evGW0@r2SCAN gives Cs2Rb2HgBi2 [R-3m] a computed largest gap near EF of 1.207 eV and a computed gap between the highest occupied and lowest unoccupied levels of 1.207 eV.